First-principles data

Crystal, Case, Theory, Remark, Result
Cu substituted at the Zr position in non-crystalline ZrB2, averaged over sites, RPBE on r²SCAN geometries, not checked against measurements; a learned potential made the glass; some hops differ from the host atom's; sites were chosen for an easy hop of the host's atom, binding energy to a neighbouring Zr vacancy (positive if they attract) 0.20 eV
Ir substituted at the Zr position in non-crystalline Ru50Zr50, averaged over sites, RPBE on r²SCAN geometries, not checked against measurements; a learned potential made the glass; only 1 site gave a value; sites were chosen for an easy hop of the host's atom, binding energy to a neighbouring Zr vacancy (positive if they attract) 0.00 eV; barrier to hop into a neighbouring Zr vacancy 0.41 eV
Rh substituted at the Zr position in non-crystalline Ru50Zr50, averaged over sites, DFT (r2SCAN), not checked against measurements; a learned potential made the glass; only 1 site gave a value; sites were chosen for an easy hop of the host's atom, binding energy to a neighbouring Zr vacancy (positive if they attract) -0.08 eV
Ag substituted at the Zr position in non-crystalline Cu50Zr50, averaged over sites, PBEsol on r²SCAN geometries, not checked against measurements; a learned potential made the glass; only 1 site gave a value; sites were chosen for an easy hop of the host's atom, binding energy to a neighbouring Zr vacancy (positive if they attract) -0.18 eV; barrier to hop into a neighbouring Zr vacancy 0.63 eV